{"compound": "SnSe₂ monolayer on a polar CuBiP₂Se₆ monolayer", "system": "√3×√3 on 1×1, 30° rotation, polar layer bearing the strain, dipole-toward-SnSe₂ state minus dipole-away-from-SnSe₂ state", "method": "HSE06 on r²SCAN+rVV10 geometries", "remark": "not checked against measurements", "change in valence band offset (SnSe₂ VBM minus polar-layer VBM) [eV]": -0.216, "change in the mean on-site electrostatic potential of SnSe₂ referenced to that of the polar layer [V]": 0.251}